DFT results

Q: What does PBE-D4 give for ATO-type SiO2 at 340 K and 2 bar (10% CF4 in N2, emptied to 0.02 bar)?
A: The working capacity is 0.310 mmol/g.